First-principles data

Zr2B3 in Cmcm was studied in optB86b-vdW (remark: doubtful: it includes the strain energy of another functional's geometry), where its formation energy from the elements equals -0.93 eV per atom.

BeSnZnSe3 in No. 156 was studied in HSE (remark: doubtful: it includes the strain energy of another functional's geometry), where its formation energy from the elements equals -0.48 eV per atom.

Ga2AlAs3 in No. 36 (Cmc21 order with 56% unlike pairs) was studied in GGA-PBEsol, where its formation energy from the elements equals -0.34 eV per atom.

RuNi5 in No. 65 was studied in PET-OMat-S (machine-learned potential), where its formation energy from the elements equals 0.08 eV per atom.